{"formula": "Zn2GaPN4", "sg": "Pmn21", "xc": "r²SCAN+rVV10", "volume [Å³ per atom]": 11}
{"formula": "Ag1 Cu1 Si1 Te4 Zn1", "sg": "I-4", "case": "(102) face", "xc": "HSE06, as a correction to r²SCAN+rVV10", "remark": "about 0.4 eV less on a face of like energy", "ionisation energy by HSE06 [eV]": 5.18, "electron affinity by HSE06 at the most stable face [eV]": 4.04}